Calculated properties

crystal; symmetry; system; method; remark; result
KTeOF3; P21; -; PBEsol; -; "calculated largest gap near EF 4.330 eV; calculated energy of the lowest unoccupied state relative to the highest occupied state 4.330 eV"
HfZr4PtS12; C2/m; -; PET-OMat-S+D3(BJ) (machine-learned potential); -; bulk elastic modulus 40 GPa
RuSbAs; P21/c; (010) surface, 12.8 Å film; HSE06; -; calculated bandgap energy 0.61 eV
MgZn6Se5Te2; R3m; neutral Se-site vacancy (VSe) (site 3 of 5), 42-atom cell, from the pure elements; PBEsol; -; formation energy 3.63 eV
Hf2Zn2Ga; Cmmm; -; HSE06; -; calculated bandgap energy 0.00 eV
Sc5Si2Te2; -; (001) film, about 11 Å thick (on the ordered crystal's own axes), with Y for the outermost Sc; r2SCAN; -; work function φ 2.61 eV
AgNCO; P21/m; substitutional Br impurity at the C site (BrC), 1 in 8; SevenNet-l3i5 (machine-learned potential); doubtful: it includes the strain energy of another functional's geometry; substitution energy 4.43 eV
Ca4YSe5; I4/mmm; -; r2SCAN+D3(BJ); -; density of states within about 0.2 eV of the Fermi energy 0.166 states/eV per atom
(11-20) MgZn3SSe3 surface; P3m1; 7.9 Å film; PBEsol; -; IP 6.01 eV
CaRhIn4; Pmma; substitutional Zn impurity at the In site (ZnIn) (next to 2 Ca, 8 In and 2 Rh), 1 in 16; r2SCAN; -; "unit-cell parameter a 8.672 Å; unit cell dimension b 4.202 Å; lattice parameter c 7.473 Å; avg. dopant–NN distance (12 neighbors) 3.074 Å; ΔV_atom/V_atom -1.452 %"
VMo3; Fm-3m; -; r2SCAN; -; enthalpy of formation -0.11 eV per atom
Mg2PbS3; P-3m1; -; PBEsol; -; mean atomic volume 20.1 Å³/atom